First-principles data

According to r2SCAN+D3(BJ), a 2D sheet of ordered In0.75Ga0.25Se (space group Cm) (1L nanosheet) has an electron effective mass of 0.19 m0. According to HLE16, a (100)-oriented In2CuAgSe4 surface (space group I-42m) (5.9 Å slab) has a conduction band minimum below the vacuum level of 5.95 eV. At the r2SCAN meta-GGA level, the (110) surface of V2Sn (space group I4/mmm) (4.6 Å film) shows a D(E) averaged from about 0.2 eV below to about 0.2 eV above E_F of 1.472 states/eV per atom. At the GW (G0W0 from r2SCAN) level, ordered ZnSe0.125Te0.875 (space group Cm) shows a calculated largest gap near E_F of 2.094 eV and a calculated occupied-unoccupied gap of 2.094 eV.